| compound | case | method | largest N-Hf-O angle [degrees] |
|---|---|---|---|
| gaseous Hf(NMe2)3(OiPr)⁺ | doublet, cation of: tris(dimethylamido)(isopropoxo)hafnium | ωB97X-D3(BJ) | 118 |